Computed values

## Bi3As (#160)
r2SCAN+rVV10 results
L* (CIELAB colour): 89
redness (a*): -2
b*: -2
CIELAB chroma C*: 3

## CaNiCuSi2 (#119)
DFT-r2SCAN results
n(Ni 3d) per atom summed over filled states: 8.9
occupied Ni 3d band center relative to the Fermi level: -2.10 eV
n(Cu 3d) per atom summed over filled states: 9.7
occupied Cu 3d band center relative to the Fermi level: -3.85 eV
n(Si 3p) per atom summed over filled states: 3.4
occupied Si 3p band center relative to the Fermi level: -3.29 eV

## Sr2RhCu (#38)
DFT-r2SCAN results
small-sphere absorption in water over the 400–700 nm range: 21 μm²/μm³
small-sphere absorption in water over the 700–1350 nm range: 7.6 μm²/μm³

## SrY2TiN4 (#63)
DFT-r2SCAN results
n(Y 4d) per atom summed over filled states: 1.5
barycentre of the filled part of the Y 4d band referenced to the valence band edge Ev: -1.97 eV
n(Ti 3d) per atom summed over filled states: 2.3
barycentre of the filled part of the Ti 3d band referenced to the valence band edge Ev: -2.49 eV
n(N 2p) per atom summed over filled states: 4.3
barycentre of the filled part of the N 2p band referenced to the valence band edge Ev: -1.83 eV